Simulation summary

AlCl3 adsorbed on Al/Ni-terminated NiAl(110) precovered with 3.0 (EtCp) per nm², 1.64 nm² cell / r²SCAN+rVV10//rev-vdW-DF2 (remark: the same calculation in rev-vdW-DF2 missed its lab check on clean surfaces) / adsorption energy (negative if bound): -1.72 eV
a-GaZnO (Ga:Zn = 1:2), Zn atom (bonded to 3 O; to 4 O without the defect; 2.55 Å from the defect) at an O vacancy holding one H (charge +1; as H on metal; the missing O was bonded to 1 Ga and 2 Zn; nearest metals Ga at 1.8 Å, Zn at 1.9 Å, Zn at 2.6 Å, Zn at 3.4 Å and Ga at 3.4 Å) / LAK on r²SCAN geometries (remark: such values missed their lab check; a learned potential made the glass) / quadrupole coupling C_Q of ⁶⁷Zn: 53.3 MHz
one H2 molecule on free-standing monolayer 1H-MoTe2 with one Te vacancy in the upper face, in its physisorption well on the upper side / HSE06-D3(BJ) on r²SCAN+rVV10 geometries (remark: the molecule can also react with the sheet) / theoretical gap between the filled and empty levels at Γ (in a periodic sheet of 62 atoms): 1.37 eV
initially adsorbate-free Cu(111) slab with O added at an areal density of 1.5 nm⁻², recoil ejection of O from the surface, O knocked outward at 0° to the surface normal, no atom higher, 3 O-Cu bonds to the substrate, 0.66 nm² supercell at 0 K / r²SCAN (remark: this method missed its lab check on differences between elements' cohesive energies) / frozen-atom removal energy (to take neutral O far away with every atom frozen): 4.70 eV
amorphous multicomponent oxide with In, Ga and Zn cations in a mole ratio of 3:2:1, O atom (bonded to 2 In and 1 Ga; 3.05 Å from the defect) at an O vacancy (charge 0; the missing O was bonded to 3 In and 1 Ga; nearest metals In at 1.9 Å, In at 2.1 Å, In at 2.4 Å, Ga at 2.4 Å and Ga at 3.7 Å) / r²SCAN (remark: such values missed their lab check; a learned potential made the glass; it may ionize in a larger cell) / quadrupole coupling C_Q of ¹⁷O: 5.06 MHz / field-gradient asymmetry η: 0.44
Ir(111) precovered with 6.2 CH3/nm² and bearing adsorbed Ir(C2H4)2(acac), 1.61 nm² cell, acac: acetylacetonate / optB88-vdW//rev-vdW-DF2 (remark: the same calculation in rev-vdW-DF2 missed its lab check on clean surfaces) / adsorption energy (negative if bound): -0.98 eV
amorphous In-Ga oxide (In:Ga = 1:1), O atom (bonded to 1 In and 2 Ga at 1.83 to 2.24 Å) (the higher in coupling of 2 such), defect-free, quenched sample 7 / r²SCAN (remark: such values missed their lab check; a learned potential made the glass) / quadrupole coupling C_Q of ¹⁷O: 5.36 MHz / field-gradient asymmetry η: 0.58
loss of one F atom from adsorbed CF2 to the Pt(111) surface, leaving CF* and F* / harmonic transition-state theory on rev-vdW-DF2 (remark: this method missed its lab check on barriers) / log10 of the forward rate constant in s⁻¹ (200 °C): 5.1 / log10 of the forward rate constant in s⁻¹ (300 °C): 6.5 / log10 of the forward rate constant in s⁻¹ (400 °C): 7.5 / log10 of the backward rate constant in s⁻¹ (300 °C, per site at unit coverages): 6.0
third transition state in the aqueous cleavage of the Si-N bond of SiF3-NHBH2 (a cluster model of SiBN) by HF with H3O⁺, 3 further explicit waters, etchant at 1 mol/L, its parts already together, associative path; at this point: Si-N breaks / ωB97M-V/SMD//B3LYP-D4 / Si-N Wiberg bond order (bond to the leaving group): 0.24 / intrinsic atomic orbital charge on the central Si: 2.12 e / intrinsic atomic orbital charge on the leaving N: -0.82 e
individual Cr atom on the (0001) surface of Ru / RPBE (remark: the same calculation in r2SCAN+rVV10 missed its lab check on barriers; functionals disagree on its spin) / hopping diffusion barrier in the easiest direction: 0.207 eV
α-cristobalite SiO2(101) with 4.9 single silanols per nm², S atom (in FeHS; bonded to H and Fe; accepting an H bond from O) of the adsorbed product of the step O-Fe(C5H5)* + H2S → O-Fe(SH)* + CpH (earlier: FeCp2 binds at O-H and loses Cp as CpH), coverage 0.61 per nm² / PBEsol ΔSCF on r²SCAN+rVV10 geometries (remark: not checked against measurements; the product may have lower forms; less sure, as electrons probably drifted into a level that the hole pulls down) / core-level S 2p3/2 binding-energy shift (relative to S bonded to 2 H in gaseous H2S): -2.02 eV
amorphous In-Zn oxide (In:Zn = 1:1), O atom (bonded to 4 In; 2.63 Å from the defect) at an O vacancy holding two H (charge 0; as two H on metals; the missing O was bonded to 3 In and 1 Zn; nearest metals Zn at 1.9 Å, In at 2.1 Å, In at 2.2 Å, In at 2.8 Å and In at 3.0 Å) / r²SCAN (remark: not checked against measurements; a learned potential made the glass; with the core hole its sign may differ) / initial-state O 1s binding-energy shift (relative to its element's mean in the defect-free film): 0.10 eV / initial-state O 1s binding-energy shift (relative to the same atom without the defect): -0.15 eV